We ran HSE06 with r2SCAN's spin-orbit shift on 1L-SnSe/1L-PtTeS (remark: unreliable, as it has next to no gap) and found that its theoretical E_g(bottom layer) is 1.23 eV and its theoretical E_g(top layer) is 1.51 eV.

We ran r2SCAN+rVV10 with HSE06 band edges on NaCl(100) [Fm-3m]/AlAs(100) [F-43m] and found that its VBM of the film relative to the substrate is -4.18 eV and its CBM of the film relative to the substrate is 0.523 eV.

When WSe2(0001) [P6_3/mmc] contacted by Cu3Sn(100) [Pmmn] is calculated with r2SCAN+rVV10 with HSE06 band edges (remark: this method failed a lab check: a barrier's change between two metals on one substrate), the n-type SBH is 0.483 eV and the p-type SBH is 0.932 eV.

When a film of Ni3Se2(10-11) [R32] on BaMoO3(100) [Pm-3m] is calculated with r2SCAN+rVV10, the work of interfacial separation is 1.34 J/m2, the shortest interatomic distance across the interface is 2.57 Å and the contact potential difference (CPD) is 1.42 eV.

When In(101)/CeO2(110) is calculated with r2SCAN+rVV10 (remark: this method failed a lab check: a work of adhesion's change between two substrates), the work of separation (WoS) is 1.22 J/m2, the adhesion energy W_ad (capped at twice the metal's surface energy) is 1.03 J/m2 and the contact angle (CA) is 0 deg.

When rhombohedral MgCdO2 (space group #166) is calculated with r²SCAN, the lattice mismatch strain on 4H-SiC(0001) (best symmetry-preserving match) is 1.9 %, the smallest commensurate supercell area on 4H-SiC(0001) with strain ≤ 2% is 8 Å², the misfit strain for the best simple symmetry-preserving match to 4H-SiC(0001) is 1.9 % and the lattice mismatch strain on 4H-SiC(0001) (best simple match) is 1.9 %.

When a film of Ca3V2O8(11-2) [C2/m] on HfSiO4(101) [I4_1/amd] is calculated with r2SCAN+rVV10, the work of interfacial separation is 1.75 J/m2, the shortest interatomic distance across the interface is 2.05 Å and the potential step due to the interface dipole is 0.869 eV.

When a film of CrSBr(001) [Pmmn] on MoSe2(0001) [P6_3/mmc] is calculated with r2SCAN+rVV10, the work of interfacial separation is 0.220 J/m2, the shortest interatomic distance across the interface is 3.59 Å and the potential step due to the interface dipole is 0.253 eV.

We ran r2SCAN+rVV10 on a film of Hf(0001) [P6_3/mmc] on LaRu2(111) [Fd-3m] and found that its work of interfacial separation is 2.99 J/m2, its shortest interatomic distance across the interface is 2.53 Å and its contact potential difference (CPD) is 1.87 eV.

We ran r2SCAN+rVV10 on a film of PrPt2(110) [Fd-3m] on InGaP2(112) [P-4m2] [zincblende (110)] (remark: this method failed a lab check: work of separation) and found that its work of interfacial separation is 2.17 J/m2.

We ran r2SCAN+rVV10 on Fm-3m PbS(111) on Pmn21 Cu3AsS4(010) and found that its work of interfacial separation is 0.284 J/m2, its shortest interatomic distance across the interface is 3.05 Å and its potential step due to the interface dipole is -0.687 eV.

When a film of ZrH2(101) [I4/mmm] on Si3Ge(210) [P-4m2] [diamond structure (310)] is calculated with r2SCAN+rVV10 (remark: this method failed a lab check: work of separation), the work of interfacial separation is 1.85 J/m2.

When Cmcm YSi(001) on Pm-3m SrMg(100), fit 4 is calculated with r2SCAN+rVV10, the work of interfacial separation is 1.55 J/m2, the shortest interatomic distance across the interface is 2.61 Å and the contact potential difference (CPD) is -0.188 eV.

When orthorhombic Mn2FeGe3 (space group #65) is calculated with r²SCAN, the maximum local magnetic moment is 2.44 μB, the μ_0M_s is 0.81 T, the magnitude of the spin polarisation P at the Fermi energy is 6 % and the energy of the lowest non-ferromagnetic order relative to the ferromagnetic state is 8 meV per magnetic atom.

When 1L-MoTe2/1L-WS2 is calculated with HSE06 with r2SCAN's spin-orbit shift, the theoretical E_g(bottom layer) is 2.04 eV and the theoretical E_g(top layer) is 1.37 eV.

When TaVO5(100) [Pnma]/MgAl2Se4(0001) [R-3m] is calculated with r2SCAN+rVV10 with HSE06 band edges, the VBM of the film relative to the substrate is -3.05 eV and the CBM of the film relative to the substrate is -1.51 eV.